DFT results

Hf2ZrTiO8 (P-42m), -1.2% biaxial strain in the (001) plane by GGA-PBEsol -> volume per atom 10.4 Å³/atom
AlN3ScY (#156), ε_biax = +1.5% in the (0001) plane by r²SCAN (remark: without LO-TO splitting) -> top zone-centre optical mode 663 cm⁻¹